{"formula": "PdAgO2", "sg": "Pmmm", "xc": "r2SCAN meta-GGA", "lattice constant a [Å]": 2.998, "unit-cell parameter b [Å]": 3.355, "lattice parameter c [Å]": 5.420, "ρ [g/cm³]": 7.503, "mean nearest-neighbour distance [Å]": 2.048, "shortest center-to-vertex distance in the Pd coordination polyhedron [Å]": 2.007}